Computed values

Q: What does r2SCAN+rVV10 give for Rb2NbBr6 (space group I4/mmm)?
A: The energy separation to the next valence band of the same spin is 1.48 eV.

Q: What does r²SCAN give for Cu7 O12 Y1 (space group Im-3)?
A: The energy separation to the next valence band of the same spin is 0.00 eV.

Task: estimate the r2SCAN+U result for Ac2MgCoO6 (space group Fm-3m).
Answer: energy separation to the next valence band of the same spin 0.00 eV

Task: estimate the r2SCAN+U result for Sr2AcCoO5 (space group I4/mcm).
Answer: energy separation to the next valence band of the same spin 0.04 eV